HgAg2GeTe2S2 (space group C2) by r²SCAN+rVV10 => Vzz(Te) -40.7 ×10²¹ V/m², asymmetry parameter of the electric field gradient at Te 0.98, Vzz(S) 12.2 ×10²¹ V/m², asymmetry parameter of the electric field gradient at S 0.61, S quadrupolar coupling constant CQ (absolute value) 20.5 MHz, S NQR frequency ν_NQR (highest line) 10.8 MHz
AlAgMg4 (space group I422) by r2SCAN => Vzz(Mg) 0.99 ×10²¹ V/m², asymmetry parameter of the electric field gradient at Mg 0.58, Mg quadrupolar coupling constant CQ (absolute value) 4.75 MHz, Mg NQR frequency ν_NQR (highest line) 1.35 MHz, Vzz(Ag) -3.40 ×10²¹ V/m², asymmetry parameter of the electric field gradient at Ag 0.00
Cu2AuZn3 (space group Cmmm) by r2SCAN => Vzz(Cu) 1.58 ×10²¹ V/m², asymmetry parameter of the electric field gradient at Cu 0.06, Cu quadrupolar coupling constant CQ (absolute value) 8.41 MHz, Cu NQR frequency ν_NQR (highest line) 4.21 MHz
FeMg2B6 (space group Pbam) by r2SCAN => Vzz(Fe) 3.52 ×10²¹ V/m², asymmetry parameter of the electric field gradient at Fe 0.30
LiInMo2O8 (space group C2/c) by r2SCAN => Vzz(Li) -0.03 ×10²¹ V/m², asymmetry parameter of the electric field gradient at Li 0.73, Li quadrupolar coupling constant CQ (absolute value) 0.029 MHz, Li NQR frequency ν_NQR (highest line) 0.016 MHz, Vzz(In) 4.79 ×10²¹ V/m², asymmetry parameter of the electric field gradient at In 0.61
Ga4Cu3CoY2 (space group P-4m2) by r2SCAN => Vzz(Y) 2.10 ×10²¹ V/m², asymmetry parameter of the electric field gradient at Y 0.72, Vzz(Co) -0.75 ×10²¹ V/m², asymmetry parameter of the electric field gradient at Co 0.00, Co quadrupolar coupling constant CQ (absolute value) 7.63 MHz, Co NQR frequency ν_NQR (highest line) 1.64 MHz
γ-sodium borohydride by r2SCAN => Vzz(Na) 0.174 ×10²¹ V/m², asymmetry parameter of the electric field gradient at Na 0.30, Na quadrupolar coupling constant CQ (absolute value) 0.437 MHz, Na NQR frequency ν_NQR (highest line) 0.222 MHz, Vzz(B) -0.055 ×10²¹ V/m², asymmetry parameter of the electric field gradient at B 0.56
PtAsP (space group P21/c) by r2SCAN => Vzz(As) 8.01 ×10²¹ V/m², asymmetry parameter of the electric field gradient at As 0.62, As quadrupolar coupling constant CQ (absolute value) 60.2 MHz, As NQR frequency ν_NQR (highest line) 32.0 MHz, Vzz(P) 3.50 ×10²¹ V/m², asymmetry parameter of the electric field gradient at P 0.38